Computed values

K2HCl (No. 166), V_H^{0} defect, cell size N_atoms = 28
functional: PBE
average nearest-neighbor outward relaxation at the defect site: 0.108 Å
maximum displacement of a host atom from its unrelaxed position: 0.112 Å

ordered Sn0.5Si0.5O2 (No. 113), (100) face, thickness t = 4.5 Å
functional: RPBE
EA: 5.14 eV

LiPSe2 (No. 9)
functional: PET-MAD-S 1.6 (machine-learned potential)
formation enthalpy: -0.59 eV/atom

Al2ScYN4 (No. 65)
functional: PBE
direction-averaged hole mass m_h (harmonic mean): 0.273 m0
highest zone-center phonon frequency of the computed cell: 717.7 cm-1

PdPt3Si4 (No. 6)
functional: r2SCAN
electronic DOS in a window of about ±0.4 eV centered on the Fermi energy: 0.226 states/eV per atom

GeSb2STe3 (No. 160)
functional: rev-vdW-DF2
unit-cell edge length a: 4.195 Å
c-axis length: 39.79 Å
density: 6.004 g cm⁻³
average distance from each atom to its closest neighbor: 2.901 Å
average spacing between adjacent layers: 13.26 Å

3R-tungsten disulfide (No. 160), ultrathin sheet, 2-layer
functional: PBE+D3(BJ)
energy of cleavage: 0.58 J m⁻²

Li4GeSiS6 (Cm), Mg substituting for Li (site 2 of 2), 1 in 12
functional: HSE06@PBE
calculated maximum gap around the Fermi energy: 1.975 eV
calculated E_LUMO − E_HOMO: 0.774 eV
total spin moment per cell: 0.995 μ_B
largest local magnetic moment (spin contribution): 0.154 μ_B

NbTa2Si6 (No. 21)
functional: r2SCAN
formation enthalpy: -0.48 eV/atom

InGaN2, (010) film, about 12 Å thick (on the ordered crystal's own axes), with Y for the outermost In
functional: PBEsol
average distance from each atom to its closest neighbor: 2.002 Å
geometric thickness (center to center of the outermost atoms): 9.832 Å
first-neighbor distance from a substitutional site to the film's host atoms: 2.143 Å

MgCdZn6O8 (Imm2)
functional: PBEsol
atomic volume: 12.9 Å^3/atom

Al2CaSi2 (No. 164), (11-20) face, thickness t = 6.2 Å
functional: PBEsol
electronic DOS in a window of about ±0.2 eV centered on the Fermi energy: 0.282 states/eV per atom